DFT results

DFT (r2SCAN) gives Ag$_{4}$Pd$_{3}$Mn (Immm) (alternating spin-up and spin-down (001) planes) a magnetic moment per atom of 0.00 μB per atom.